First-principles data

When rhombohedral AlGa₂InO₆ (R3, No. 146) is calculated with r²SCAN (remark: doubtful: it includes the strain energy of another functional's geometry), the ΔHf is -2.31 eV per atom.

When orthorhombic PtSi₂Zr (Pmn2₁, No. 31) is calculated with PET-OMAD-S (machine-learned potential), the ΔHf is -0.81 eV per atom.

When CsMgBr3 (P63/mmc) is calculated with GGA-PBEsol, the ΔHf is -1.82 eV per atom.

We ran LDA on a sheet of ZrS2 and found that its ΔHf is -1.66 eV per atom.

We ran r²SCAN on monoclinic NbSSe (Cm, No. 8) (remark: doubtful: it includes the strain energy of another functional's geometry) and found that its ΔHf is -1.08 eV per atom.

When trigonal HfMoN₂ (P-3m1, No. 164) is calculated with LDA (remark: doubtful: it includes the strain energy of another functional's geometry), the ΔHf is -1.27 eV per atom.

We ran PET-OMAD-S (machine-learned potential) on orthorhombic C₂N₂NbTaW₂ (Pmm2, No. 25) (1:1 superlattice) and found that its ΔHf is -0.75 eV per atom.

We ran GGA-PBEsol on hexagonal BiNi₂Sn (P-6m2, No. 187) (3:3 superlattice) and found that its ΔHf is -0.17 eV per atom.

When hexagonal Cu₆GaSn (P-6m2, No. 187) (1:1 superlattice) is calculated with GGA-PBE, the ΔHf is -0.03 eV per atom.

We ran r²SCAN on monoclinic AlAs₂Co₂Cu₂Ga (P2₁, No. 4) (2:2 superlattice) (remark: doubtful: it includes the strain energy of another functional's geometry) and found that its ΔHf is -0.10 eV per atom.

We ran r²SCAN on a sheet of MoSSe (remark: doubtful: it includes the strain energy of another functional's geometry) and found that its ΔHf is -0.86 eV per atom.

When vacancy-ordered double perovskite Cs2SnCl6 (Fm-3m) is calculated with LDA (remark: doubtful: it includes the strain energy of another functional's geometry), the ΔHf is -1.74 eV per atom.